Computed values

At the ωB97M-V/C-PCM//B3LYP-D4 level, the aqueous oxidation of the Si-H bond of Si-H at a corner of a ten-atom cage cut from silicon and capped with H, as on a (111) face (a cluster model of silicon) by H2SO5 (3 further explicit waters, etchant at 1 mol/L, its parts already together, one-step oxidation) (remark: this method missed its lab check; probably too high, as this functional overestimates saddles with a long O-O bond) shows a Gibbs free energy of activation from the separated reactants, Si–O and H–O forming, Si–H and O–O breaking, H transferred, T = 25 °C of 145.1 kJ/mol. According to PBE0-D3(BJ)/SMD//B3LYP-D4, Mo-O bond breaking by acid hydrolysis (H₃O⁺, aqueous) in the MoO₂(OH)-OMoO₂OH cluster model of MoO₃ (1 further explicit water, etchant at 1 mol/L, hydrolysis) (remark: this method missed its lab check; in ωB97M-V/SMD it lies below a neighboring minimum, so is no barrier from that side; includes the metal's uptake of water; the metal may hold too few waters; with so few waters the separated reactants lie too high, so the etchant seems too reactive; forms with a further bridge, which can be much lower, were left out) has a G_rel(TS) referenced to separated reactants, Mo-O bond cleavage plus H transfer, 25 °C of 56.1 kJ/mol. According to ωB97M-V/C-PCM//B3LYP-D4, aqueous HCl-assisted H₂O₂ oxidation of the Si-H bond of SiH(GeH₃)₂-H, a cluster model for SiGe (3 further explicit waters, etchant at 1 mol/L, its parts already together, one-step oxidation) (remark: this method missed its lab check; probably too high, as this functional overestimates saddles with a long O-O bond) has a Gibbs free energy of activation from the separated reactants, Si–O and H–O forming, Si–H and O–O breaking, H transferred, T = 25 °C of 143.1 kJ/mol. At the ωB97M-V/SMD//B3LYP-D4 level, the NH₃-assisted W-O hydrolysis step in aqueous etching of WO₃ (modeled by the WO₂(OH)-OWO₂OH cluster) (3 further explicit waters, etchant at 1 mol/L, hydrolysis) (remark: this method missed its lab check; the vibrations don't confirm a saddle; includes the metal's uptake of water; the metal may hold too few waters; forms with a further bridge, which can be much lower, were left out) shows a G(TS) − ΣG(isolated reactants) for W–O bond cleavage at 25 °C of -37.8 kJ/mol.